{"compound": "SnSiGe2", "space_group": "P3m1", "system": "-3% uniaxial strain along [1-100]", "method": "GFN1-xTB (tight binding)", "E(ε) − E(0) [meV per atom]": 5.243, "uniaxial normal stress (compression negative) [GPa]": -2.168}
{"compound": "half-Heusler NiHfSi", "system": "-0.75% isotropic strain within the (001) plane", "method": "PW91", "E(ε) − E(0) [meV per atom]": 1.709, "average in-plane stress (σxx + σyy)/2 (tensile > 0) [GPa]": -2.282}
{"compound": "TaTlS3", "space_group": "Pnma, orthorhombic", "system": "ε_[100] = +1.5%, uniaxial", "method": "r2SCAN", "E(ε) − E(0) [meV per atom]": 0.286, "uniaxial normal stress (compression negative) [GPa]": 0.293}
{"compound": "PtHf4S8TeSe", "system": "2D sheet, strained +2.25% along both in-plane axes", "method": "PBE", "E(ε) − E(0) [meV per atom]": 9.199, "average in-plane stress (tensile positive) [N/m]": 1.640}
{"compound": "stannite ZnCu2GeSe4", "space_group": "I-42m, tetragonal", "system": "-1.5% isotropic strain within the (001) plane", "method": "PBE+D3(BJ)", "E(ε) − E(0) [meV per atom]": 2.399, "average in-plane stress (σxx + σyy)/2 (tensile > 0) [GPa]": -1.163}
{"compound": "zinc-blende CuCl", "space_group": "F-43m, cubic", "system": "ε_[110] = +1.5%, uniaxial", "method": "PET-OMAD-S+D3(BJ) (machine-learned potential)", "E(ε) − E(0) [meV per atom]": 0.219, "uniaxial normal stress (compression negative) [GPa]": 0.296}
{"compound": "AlIn2AsSb2", "space_group": "Imm2, orthorhombic", "system": "+1.2% isotropic strain within the (100) plane", "method": "LDA", "E(ε) − E(0) [meV per atom]": 2.240, "average in-plane stress (σxx + σyy)/2 (tensile > 0) [GPa]": 1.160}
{"compound": "GeSiO4", "space_group": "P2, monoclinic", "system": "under uniaxial strain of -1.5% in the [001] direction, other dimensions fixed", "method": "r2SCAN", "E(ε) − E(0) [meV per atom]": 0.675, "uniaxial normal stress (compression negative) [GPa]": -1.111}
{"compound": "LiAlS2", "space_group": "P3m1", "system": "+1.5% biaxial strain in the (0001) plane", "method": "WC", "E(ε) − E(0) [meV per atom]": 2.564, "average in-plane stress (σxx + σyy)/2 (tensile > 0) [GPa]": 1.535}
{"compound": "Sc3In2N5", "space_group": "R-3m", "system": "+1% uniaxial strain along [0001]", "method": "PET-OMAD-S+D3(BJ) (machine-learned potential)", "E(ε) − E(0) [meV per atom]": 1.168, "uniaxial normal stress (compression negative) [GPa]": 3.317}
{"compound": "MoWN2", "space_group": "P3m1, trigonal", "system": "-4.5% isotropic strain within the (0001) plane", "method": "PET-OMat-S (machine-learned potential)", "E(ε) − E(0) [meV per atom]": 107.2, "average in-plane stress (σxx + σyy)/2 (tensile > 0) [GPa]": -39.61}
{"compound": "Mg2NCl", "space_group": "R-3m, rhombohedral", "system": "+1.5% shear, axes [11-20] and [1-100]", "method": "PET-OMAD-S (machine-learned potential)", "E(ε) − E(0) [meV per atom]": 0.800, "shearing stress (τ) [GPa]": 1.244}
{"compound": "SnTiSr2O6", "space_group": "P4mm, tetragonal", "system": "+0.75% isotropic strain within the (001) plane", "method": "rigid-ion Morse (force field)", "remark": "doubtful", "E(ε) − E(0) [meV per atom]": 1.307, "average in-plane stress (σxx + σyy)/2 (tensile > 0) [GPa]": 2.152}
{"compound": "Zn2GeSiN4", "space_group": "P2_1, monoclinic", "system": "-0.5% isotropic strain within the (001) plane", "method": "PBE", "E(ε) − E(0) [meV per atom]": 0.620, "average in-plane stress (σxx + σyy)/2 (tensile > 0) [GPa]": -1.778}
{"compound": "ZnSiN2", "space_group": "R-3m, rhombohedral", "system": "+5.4% shear, axes [0001] and [11-20]", "method": "SevenNet-0 (machine-learned potential)", "E(ε) − E(0) [meV per atom]": -0.628, "shearing stress (τ) [GPa]": -0.167}
{"compound": "Cd3Mg5S8", "space_group": "P-4, tetragonal", "system": "ε_[100] = +1%, uniaxial", "method": "PBEsol", "E(ε) − E(0) [meV per atom]": 0.194, "uniaxial normal stress (compression negative) [GPa]": 0.291}